Y4AsS3 [I4/mmm]; r²SCAN; D_calc 4.96 g/cc; energy relative to competing phases -1 meV per atom; atomization energy per atom 5.70 eV per atom; D(EF) 0.41 per eV per atom
Li2PdH3 [C2/m], spin-orbit: if heavy; anisotropic Eliashberg theory in r²SCAN; superconducting transition temperature from anisotropic Eliashberg theory in r2SCAN, including any correction for spin-orbit coupling 0.0 K
RbSb2 [C2/m, #12]; r²SCAN; D_calc 4.69 g/cc; atomization energy per atom 2.35 eV per atom
Pt2GaSbS2 [P2_1, #4], wavelength: 248; HSE06 with independent particles; absorption coefficient α at λ = 248 nm from the HSE06 band structure 115.14 per μm; electronic dielectric constant ε∞ (HSE06, IPA) 14.90